Simulation summary

r²SCAN predicts that rhombohedral BaPd₂Sn in No. 166 has a lowest Γ-point phonon frequency excluding acoustic modes (imaginary reported as negative) of 54.23 cm^-1.
SevenNet-0 (machine-learned potential) predicts that orthorhombic YBiOS₂ in No. 46 has a volume of 21 Å³ per atom.
HISS gives Sn3Si4C3 in R3m (+1% biaxial strain in the (0001) plane) a computed bandgap energy of 0.0 eV.
GGA-PBEsol gives Co2Zn2Ge in P-3m1 a single-crystal elastic constant C33 of 276.5 GPa, a single-crystal elastic constant C44 of 49.95 GPa, an intraband plasma frequency ωp (isotropic average) of 4.435 eV, a Drude ħω_p (ab-plane component) of 4.968 eV, an ωp ∥ c of 3.108 eV and a direction-averaged ρλ of 12.05 10⁻¹⁶ Ω m².
HSE06 predicts that tetragonal Pt₂Al₃ in No. 139 has a lowest Γ-point phonon frequency excluding acoustic modes (imaginary reported as negative) of 77.68 cm^-1.
GGA-PBEsol gives orthorhombic BaAg₂SnS₄ in No. 23 (remark: without LO-TO splitting) a maximum zone-center phonon frequency (no LO-TO splitting) of 341 cm^-1.
HSE06 predicts that hexagonal CaAuAs in No. 187 (uniaxial [11̄00] strain of +4.5%, laterally clamped) has a lowest Γ-point phonon frequency excluding acoustic modes (imaginary reported as negative) of 51.93 cm^-1.
PET-OMat-S (machine-learned potential) gives orthorhombic MgPb₂S₂Se in No. 71 a volume of 25 Å³ per atom.
r²SCAN gives Ti4AuSiC2 in P-6m2 a volume of 13 Å³ per atom.
HSE06 predicts that orthorhombic CSi₉ in No. 44 (remark: doubtful: it includes the strain energy of another functional's geometry) has an enthalpy of formation of 0.1 eV per atom.
MACE-MPA-0+D3(BJ) (machine-learned potential) predicts that trigonal Mg₂CdZn₃Se₆ in No. 156 has a volume of 25 Å³ per atom.
GGA-PBEsol gives K3Ag3Sb2 in R-3m a hole effective mass (harmonic mean over directions) of 0.520 m0, an arithmetic mean of the Voigt and Reuss shear moduli of 11.11 GPa, a Young's modulus (Voigt–Reuss–Hill average) of 28.58 GPa, a single-crystal elastic constant C11 of 40.05 GPa and a single-crystal elastic constant C12 of 12.94 GPa.
PET-MAD-S 1.6 (machine-learned potential) predicts that trigonal SiGe₄C in No. 156 has an enthalpy of formation of 0.4 eV per atom.
HSE06 gives cubic TaRuSb in No. 216 (uniaxial strain ε = +1.2% along [001]) a computed minimum direct energy gap of 2.601 eV.
PET-MAD-S 1.6 (machine-learned potential) predicts that monoclinic Ca₂ZnO₂I₂ in No. 12 (remark: without LO-TO splitting) has a maximum zone-center phonon frequency (no LO-TO splitting) of 651 cm^-1.
vdW-DF3-opt1 gives rhombohedral Ca₂MgSi₃ in No. 166 a volume of 20 Å³ per atom.